Simulation summary

Q: What does r²SCAN give for near-interface regular Si–O bond, a-SiO2 on a-InGaZnO4 (0.4 Å into the amorphous InGaZnO4 from interface 1, total charge 0, reaction: Si-O + H2S → Si-SH + H-O) (remark: one path at one site in one model; only H's modes are counted; not checked against measurements)?
A: The zero-point correction to the forward barrier (with hydrogen) is -0.081 eV, the zero-point correction to the forward barrier (with deuterium) is -0.057 eV, the zero-point correction to the reverse barrier (with hydrogen) is -0.149 eV, the zero-point correction to the reverse barrier (with deuterium) is -0.106 eV, the zero-point correction to the reaction energy (with hydrogen) is 0.068 eV and the zero-point correction to the reaction energy (with deuterium) is 0.048 eV.

Task: estimate the r²SCAN result for Au substituting for Hf in m-HfO2 (N↑ − N↓ equivalent to 1 μB at q = -4 and 0 μB at q = -5) (remark: it has rearranged away from the named sites; one charge is never the lowest (negative U); an unsure charge correction; the host also self-traps holes; such values missed their lab check).
Answer: emission width at 0 K (hole capture at charge -5) 0.44 eV